Compound, System, Functional, Remark, Result
Si3N4, "PKA on the Si sublattice, β-Si3N4 phase, primary knock-on atom with 4 bonds to N, 182 atoms, T = 0 K, initial velocity tilted ~3° from [-1010] and at 55° to one of its bond vectors, aimed 0.9 Å off the N atom 3.2 Å ahead", r²SCAN molecular dynamics, not checked against measurements; from the kinematics of one head-on collision with a free atom, minimum xenon ion kinetic energy to reach the recoil threshold for any stable defect 122 eV; threshold electron energy for any lasting knock-on damage 579 keV
free-standing (100) slab of polar orthorhombic (Pca21) Hf0.5Zr0.5O2 with 6 cation layers, "polar c axis, alternating Hf/Zr planes, 1 × (O → NH) per 26 Å² surface cell on each side", r²SCAN+rVV10, not checked against measurements, mean distance from NH to its 2 neighboring cations at the surface with negative polarization charge 2.11 Å; average QTAIM charge of NH with 2 cation neighbors at the surface with negative polarization charge -1.17 e; mean bond length of oxygen with 2 cation neighbours on the negatively polarised face 2.01 Å; mean atoms-in-molecules (AIM) charge per O atom bonded to 2 cations at the negative (P−) polar face -1.28 e; mean bond length of oxygen with 3 cation neighbours on the negatively polarised face 2.07 Å; mean atoms-in-molecules (AIM) charge per O atom bonded to 3 cations at the negative (P−) polar face -1.31 e
low-density amorphous InGaZnO4 (4.75 g/cm³), "O atom (bonded to 2 In and 2 Zn at 1.96 to 2.32 Å), quenched sample no. 4, free of defects", HSE06 on r²SCAN geometries, such values missed their lab check; a learned potential made the glass, C_Q (e²qQ/h) of ¹⁷O -3.10 MHz
Sc in place of Al paired with a vacancy of N at the 180° domain wall on (21-30) in wurtzite AlN, "an IDB* with a kink every 2½ cells, whose step moves those kinks, charge +1, defect at (0.333, 0.667, 0) and (0.667, 0.333, 0) of the non-polar parent's cell, one defect per 82 Å² of wall", HSE06 on r²SCAN+rVV10 geometries, "not checked against measurements; uncorrected for its images' field, which can attract the wall", Eb to the domain wall (positive if attractive) 0.371 eV; abs(E_domain 1 − E_domain 2) of the defect 0.000 eV
Sn-doped orthorhombic Pbcn Hf0.5Zr0.5O2 with 6.25% of cation sites doped, "fully relaxed Hf15Zr15Sn2O64 supercell, one special quasi-random structure", GGA-PBEsol, not checked against measurements, shortest axis of the pseudocubic unit cell 4.940 Å; second-longest pseudocubic lattice parameter 5.198 Å; longest edge of the pseudocubic cell 5.693 Å
dissociative ionization of gas-phase CrOCl3 by electron impact to give CrOCl2⁺ + Cl + 2e⁻, -, PBE0-D3(BJ)//ωB97X-D3(BJ), not checked against measurements, thermochemical threshold Eth(0 K) 12.71 eV
"GaN (wurtzite), La content 8.33% of cation sites", "(0001) film, 0% biaxial strain, one Ga44La4N48 SQS, lowest-barrier unconstrained switching path found, 48 f.u.", r2SCAN meta-GGA, not checked against measurements, polarization reversal barrier 82.0 meV per formula unit
"fluorinated wurtzite ZnO(0001), with 5.6 bridging F per nm², after adsorbing 1.8 HF per nm²", "reaction HF(g) → HF(surface, split or whole), 1.08 nm² cell", HSE06//r²SCAN+rVV10, "not checked against measurements; a rebuilt layer, which a real surface needn't reach; the polar slab has an unscreened field", "coverage-averaged reaction energy, 0 → this coverage -1.41 eV; mean energy of reaction for raising the coverage from 0.9 per nm² to this value -1.29 eV"
an isolated pair of neutral Cu and In atoms, "lowest electronic state found, spin-unrestricted", scalar-relativistic r²SCAN, -, ⟨S²⟩ at 2.2 Å 0.00
a-In–Ga–Zn–O with cation ratio In:Ga:Zn = 1:1:2, metal atom (of those within 4 Å) whose 1s level changes most at interstitial H (charge +1), r²SCAN ΔSCF, "not checked against measurements; a learned potential made the glass; without the cell's charged background, about 0.2 eV higher per unit of positive charge; some sites include a lasting rearrangement of the glass", "average In 3d chemical shift at 4 indium sites from the mean indium binding energy in the defect-free film 0.16 eV; ΔEB(In 3d) relative to the In average in the defect-free film (minimum of 4 In sites) -0.01 eV; In 3d core-level shift (CLS) from the mean In 3d BE of the defect-free film, maximum across the 4 sites that are In 0.24 eV; average Zn 2p chemical shift at 12 zinc sites from the mean zinc binding energy in the defect-free film 0.21 eV; ΔEB(Zn 2p) relative to the Zn average in the defect-free film (minimum of 12 Zn sites) -0.28 eV; Zn 2p core-level shift (CLS) from the mean Zn 2p BE of the defect-free film, maximum across the 12 sites that are Zn 0.59 eV"
the reaction 3 Ir(C2H4)2Cp(g) + 5/2 Si2H6(g) → Ir3Si5(s) + 3 CpH(g) + 6 C2H4(g) + 6 H2(g), -, rev-vdW-DF2, "this method missed its lab check, putting depositions too far uphill", "electronic energy change of the reaction, ΔE -6.33 eV; free energy of reaction, ΔGr, at 200 °C and a partial pressure of 1 bar for each gas -12.50 eV; free energy of reaction, ΔGr, at 300 °C and a partial pressure of 1 bar for each gas -13.70 eV; free energy of reaction, ΔGr, at 400 °C and a partial pressure of 1 bar for each gas -14.88 eV"
"polar orthorhombic (Pca21) HfO2 with Al on 6.25% of the cation sites, Y on 6.25% of the cation sites and compensating vacancies on 3.12% of the O sites", "stress-free, one quasi-random Hf28Al2Y2O62 cell, single domain, axis 1 the long one and 3 along the polarization as counted from fluorite", r²SCAN+rVV10, not checked against measurements; the polar phase is strongly distorted, elastic constant C44 63 GPa; elastic constant C55 14 GPa; elastic constant C66 74 GPa